r²SCAN run on ZnGaInO₄ [P2/m], O–Al defect pair (Oᵢ–Al_{Zn}), Ga and Zn ordered in rows, charge +1, C1 symmetry, local vibrational mode: the highest of 4, mainly a stretch of O-O (remark: its lab check passed, but had no case like this) finished: isotope shift of the harmonic wavenumber (¹⁸O in place of ¹⁶O at the defect's O) = -27.5 cm-1, isotope shift of the harmonic wavenumber (¹⁸O in place of ¹⁶O at an O 1.45 Å from the defect's O) = -24.7 cm-1
r²SCAN run on β-Si₃N₄ [P6₃/m], native Si interstitial, lowest-energy configuration for each charge state (remark: the spin is unsure; not checked against measurements) finished: transition level above valence band (+1/0) = 2.97 eV, pressure coefficient of the transition level's height above the valence band (+1/0) = 7 meV/GPa, pressure coefficient of the transition level's depth below the conduction band (+1/0) = 8 meV/GPa
r2SCAN+rVV10 run on clean Si(001)-2×1, with its top three layers of Ge, reaction SiH2Cl2(g) → SiHCl2* + H* (dissociative adsorption) at the two atoms of one dimer (bare Ge and bare Ge), 2.36 nm² cell finished: Si-Ge distance at the transition state (a bond that the reaction forms) = 2.61 Å, H-Ge distance at the transition state (a bond that the reaction forms) = 1.70 Å, Si-H distance at the transition state (a bond that the reaction breaks) = 1.72 Å, lower bound on the transition state's imaginary frequency = 94 cm-1
LAK on r2SCAN geometries run on amorphous oxide with a metal composition of In:Ga:Zn = 1:1:2, In atom (neighbours O at 2.04, 2.06, 2.09, 2.21 and 2.42 Å; nearest metal Zn at 3.10 Å; 2.66 Å from the defect) at interstitial H (charge 0; as H on metal; nearest metals Zn at 1.7 Å, Zn at 2.3 Å, In at 2.7 Å, Ga at 2.7 Å and Zn at 3.0 Å) (remark: a learned potential made the glass; the isotropic part lacks core polarization; this form is never the stable one in HSE06) finished: isotropic ¹¹⁵In hyperfine coupling = -82.6 MHz, principal ¹¹⁵In hyperfine value (smallest in size) = -80.7 MHz, principal ¹¹⁵In hyperfine value (middle in size) = -82.9 MHz, principal ¹¹⁵In hyperfine value (largest in size) = -84.1 MHz
rev-vdW-DF2 run on monolayer PtSe2 on a polar monolayer of α-In2Se3-type Ga2Se3, 1×1 on 1×1 cells, the polar layer strained to fit, the polar layer's dipole towards PtSe2, which lies on its fourfold side (remark: not checked against measurements) finished: conduction band edge of PtSe2 relative to the vacuum below the polar layer = -5.414 eV
scalar-relativistic r2SCAN run on Zr + I system (two neutral atoms in free space), lowest electronic state found, positive when I carries the partial positive charge finished: dipole moment (2.4 Å apart) = -2.39 D
PBEsol + Landauer transport run on Σ29 (730)[001] symmetric tilt grain boundary in bcc W (remark: the same calculation in r2SCAN missed its lab check) finished: specific resistance = 1.64 fΩ m², mean electron reflection probability = 60.7 %, Landauer conductance per area = 0.3700 ×10¹⁵ S/m²
r2SCAN+rVV10//rev-vdW-DF2 run on conversion of the ring substituent C(CH₃)₂ to C(CH₂)(CH₃) in adsorbed cyclo[C(C(CH₃)₂)CH(O)CHC(CH₂)CHCH] by O*, with formation of OH*, on Ru(0001) (remark: the same calculation in rev-vdW-DF2 missed its lab check) finished: activation barrier from the separately adsorbed reactants = 1.08 eV
ωB97X-D3(BJ) run on gaseous Al(vinyl)Cl2, name: dichloro(vinyl)aluminium finished: Al-C distance (center to ligand) = 1.916 Å, Al-Cl distance (center to ligand) = 2.083 Å, smallest C-Al-Cl angle = 120 degrees, largest C-Al-Cl angle = 123 degrees, Cl-Al-Cl angle = 118 degrees
transition-state theory on optB88-vdW//r2SCAN+rVV10 run on bare molybdenum(110), reaction C6H13* + H2 → C6H14 + H* at a full inhibitor layer of hexanethiol (bound by HexSH → C6H13* + S* + ½ H2; 2.6 per nm²), 1.54 nm² surface unit cell, gas-phase pressure of 10 Pa (remark: r2SCAN+rVV10 missed its lab check on layers' densities and losses) finished: Arrhenius activation energy of the reaction from the adsorbed state (250 °C) = 0.27 eV, log10 of the rate constant of the reaction from the adsorbed state in s⁻¹ (250 °C) = 7.5, log10 of the reverse rate constant in s⁻¹ (250 °C) = 2.8, Arrhenius activation energy of desorption of the gaseous product (250 °C) = 0.75 eV, log10 of the rate constant of desorption of the gaseous product in s⁻¹ (250 °C) = 9.0, log10 of the reaction probability per collision (250 °C) = -4.6
HSE06 run on alpha-AlF₃, C interstitial (remark: a lower state may be missing; the host's gap may be too narrow; this method missed its lab check) finished: transition level above valence band (+2/0) = 4.41 eV, transition level below conduction band (+2/0) = 6.13 eV, transition level above valence band (0/-1) = 7.41 eV, transition level below conduction band (0/-1) = 3.13 eV, transition level above valence band (-1/-2) = 10.05 eV, transition level below conduction band (-1/-2) = 0.48 eV
ωB97M-V/SMD//B3LYP-D4 run on aqueous oxidation of the Ge-Ge bond of GeH(SiH3)2-GeH3 (a cluster model of SiGe) by HO2⁻, reactants plus 3 explicit H2O, etchant conc. 1 M, multistep oxidative route (remark: this method missed its lab check; the change with temperature is unreliable; ωB97M-V's barriers for Ge and SiGe are far above those from measured etch rates) finished: Gibbs energy barrier at 80 °C (largest rise from the reactants or any minimum reached first) = 123.9 kJ/mol, log10 of the Eyring rate per bond in s⁻¹ (80 °C, 1 mol/L of etchant) = -5.5
PBEsol + non-self-consistent spin-orbit coupling on rescaled r2SCAN geometries run on IrAl [Pm-3m], free-standing 1.91 nm thick (110) film, 9 atomic layers, 300 K, current along [001] (remark: not checked against measurements) finished: ballistic conductance per width (Fermi level shifted by -0.2 eV) = 13.6 G₀/nm, ballistic conductance per width (Fermi level shifted by -0.1 eV) = 12.1 G₀/nm, ballistic conductance per width (Fermi level shifted by +0.1 eV) = 11.4 G₀/nm, ballistic conductance per width (Fermi level shifted by +0.2 eV) = 10.6 G₀/nm
PBEsol + defect scattering theory run on CoSi [P213], W on Co's site (remark: not checked against measurements; only the initial slope, as a whole at.% may add far less) finished: residual resistivity in the dilute limit = 674 μΩ cm per at.%
r2SCAN+rVV10//rev-vdW-DF2 run on gamma-VH2 [Fm-3m] (remark: not checked against measurements) finished: harmonic free energy of formation at 200 °C (from solid V and H2 gas at 1 bar) = 0.011 eV/atom, harmonic free energy of formation at 300 °C (from solid V and H2 gas at 1 bar) = 0.062 eV/atom, harmonic free energy of formation at 400 °C (from solid V and H2 gas at 1 bar) = 0.112 eV/atom
LDA run on t-ZrO₂:Bi (P42/nmc) with 18.8% Bi on the cation sublattice and 4.69% charge-compensating V_O on the O sublattice, zero pressure, one Zr₂₆Bi₆O₆₁ SQS (remark: the same calculation in r2SCAN+rVV10 missed its lab check; the cell is held, and may deform if free) finished: mean static permittivity (at fixed strain) = 43.0, lowest principal static permittivity (at fixed strain) = 38.0, middle principal static permittivity (at fixed strain) = 43.8, highest principal static permittivity (at fixed strain) = 47.3
optB88-vdW//r2SCAN+rVV10 run on amorphous TiO₂ surface of 4.1 OH/nm² carrying the O-MoO₂Cl* product of the MoO₂Cl₂ step O-H* + MoO₂Cl₂ → O-MoO₂Cl* + HCl, reaction MoO2Cl* + H2 → MoHO2* + HCl, cell footprint 1.46 nm² (remark: not checked against measurements; one patch of a glass that a learned potential made; the precursor's own reaction is doubtful) finished: activation barrier (from the adsorbed state) = 1.29 eV, transition-state energy (relative to the separated reactants) = 1.23 eV, reaction energy (from the separated reactants to the adsorbed products) = 0.73 eV, reaction energy (from the separated reactants to the separated products) = 1.19 eV, desorption energy of the gaseous product = 0.46 eV
r2SCAN+rVV10 run on α-cristobalite SiO2(101) with 4.9 single silanols per nm², band of the O-H stretch of weakly hydrogen-bonded OH bonded to Si (2 modes per cell) at the reacting site after the step O-H* + Si(nPr)(OMe)3 → O-Si(nPr)(OMe)2* + MeOH, 1.6 nm² cell (remark: such values missed their lab check in r2SCAN+rVV10; the product may have lower forms; rough for a hydrogen-bonded group) finished: anharmonic wavenumber (Morse estimate) = 3531 cm-1
B3LYP-D4/C-PCM run on the intermediate in the aqueous cleavage of the Si-F bond of SiH(SiH3)2-F (a cluster model of silicon after a halogen's etch) by water, 3 further explicit waters, in pure water, associative path; at this point: adduct finished: Si-F distance (bond to the leaving group) = 1.780 Å, Si-O distance (new bond) = 1.912 Å, angle between the new bond and the bond to the leaving group = 175 degrees
r2SCAN+rVV10 run on hydrogenated amorphous silicon nitride (SiN:H) with 20% H (modelled as Si44N62H26), reaction Si-N + H2 → Si-H + H-N of one molecule with one Si-N bond, at one 1.78 Å bond picked for a low product, with the attacked Si bonded to 4 N, and the leaving N to 3 Si at angles of 124° and 124° to the bond (remark: not checked against measurements; the glass is a bond-switching model) finished: energy of the molecule beside the bond before it reacts (relative to the free gas and the empty glass) = 0.05 eV
HSE06 run on Y5Ir3 [P63/mcm], r2SCAN structure (remark: the structure isn't fully relaxed) finished: ballistic conductance per area (across the (0001) plane) = 0.258 ×10¹⁵ S/m², ballistic conductance per area (across the (10-10) plane) = 0.221 ×10¹⁵ S/m², ballistic conductance per area (across the (11-20) plane) = 0.221 ×10¹⁵ S/m², ballistic conductance per area (across the (10-11) plane) = 0.247 ×10¹⁵ S/m²
HSE06 on r2SCAN+rVV10 geometries run on t-Hf₀.₅Zr₀.₅O₂:La (P42/nmc) with 6.25% La on the cation sublattice and 1.56% charge-compensating V_O on the O sublattice, epitaxially strained to the (111) plane of the polar phase at -3% biaxial strain, in its own lowest-energy orientation, single Hf₁₅Zr₁₅La₂O₆₃ SQS (remark: not checked against measurements; the tetragonal cell is distorted, and is tetragonal only on average) finished: calculated band gap (counting any defect levels) = 5.5 eV
PBE0-D3(BJ)//ωB97X-D3(BJ) run on electron-impact ion-pair formation from gas-phase WF₂(NH₂) giving WF(NH₂)⁺ and F⁻ (remark: not checked against measurements; a ground state's spin is unsure) finished: thermochemical threshold energy at 0 K = 9.78 eV
PBEsol ΔSCF on r2SCAN+rVV10 geometries run on OH- and H-passivated Si(100)-2×1 (one of each per dimer, OH lining one side of the row and H the other), C atom (in C5H2F6O2; bonded to H and 2 C) of reacted hexafluoroacetylacetone (enol) (inserted into a surface Si-Si bond), θ = 0.85 nm⁻² (remark: not checked against measurements; other products may be lower) finished: core-level C 1s binding-energy shift (relative to C bonded to H and 2 C in gaseous Hhfac) = -2.43 eV
r2SCAN-D4//ωB97X-D3(BJ) run on loss of Br⁻ from GaBr₂I on gas-phase electron attachment to leave neutral GaBrI (remark: not checked against measurements) finished: thermochemical threshold energy at 0 K = 0.10 eV
LAK run on B2 InRh, DFT-r2SCAN optimised crystal structure (remark: the lattice has imaginary phonons at 295 K in one or more functionals) finished: product ρλ of resistivity and mean free path (constant mean free path) = 14.2 ×10⁻¹⁶ Ω m²
HISS run on C [Fd-3m], F substitutional, net magnetization 1 μB (q = 0), 2 μB (q = -1) (remark: may be a broken-symmetry spin state; such values missed their lab check) finished: relaxation energy (charge 0, from the geometry of charge -1) = 0.10 eV, Huang Rhys factor (charge 0, from the geometry of charge -1) = 1.6, effective phonon energy (charge 0, along the 0/-1 configuration coordinate) = 63 meV, relaxation energy (charge -1, from the geometry of charge 0) = 0.09 eV, Huang Rhys factor (charge -1, from the geometry of charge 0) = 1.5, effective phonon energy (charge -1, along the 0/-1 configuration coordinate) = 61 meV
LDA run on polar orthorhombic (Pca21) HfO2 with Be on 3.12% of the cation sites and compensating vacancies on 1.56% of the O sites, (111) film at +2% biaxial strain, one quasi-random Hf31BeO63 cell, single domain, axis 1 the long one and 3 along the polarization as counted from fluorite (remark: not checked against measurements) finished: elastic constant C44 = 83 GPa, elastic constant C55 = 64 GPa, elastic constant C66 = 106 GPa
r2SCAN+rVV10//rev-vdW-DF2 run on OH-covered Al-terminated Al₃Ti(110), 1.4 nm² of surface per periodic cell (remark: not checked against measurements; the surface itself rearranges; at best metastable in rev-vdW-DF2; may be far too high, as forms that rebuild the surface were set aside) finished: mean formation energy per adsorbate (17.1 per nm², against H2O(g) and H2(g)) = -1.38 eV
optB88-vdW//rev-vdW-DF2 run on *CHC → *C2 + *H on the Co/Si-terminated CoSi₂(110) facet (remark: not checked against measurements) finished: reaction energy (each species adsorbed separately) = 0.41 eV
r2SCAN+rVV10 run on Gd-substituted m-phase ZrO₂ (P21/c) with a Gd cation fraction of 6.25% and a compensating O-vacancy fraction of 1.56%, epitaxially strained to the (111) plane of the polar phase at +3% biaxial strain, in its own lowest-energy orientation, single Zr₃₀Gd₂O₆₃ SQS finished: mean Born effective charge of Gd = 3.98 e, mean Born effective charge of Zr = 5.28 e, mean Born effective charge of O = -2.64 e
rev-vdW-DF2 run on IrI₃ adspecies on the Si-terminated (011) surface of IrSi (cell axes b < a < c) finished: zero-point energy change on adsorption = 0.02 eV, net Bader charge on the adsorbate = -0.99 e, work function change on adsorption (one adsorbate per 1.57 nm²) = 0.04 eV, highest harmonic wavenumber of the adsorbate = 157 cm-1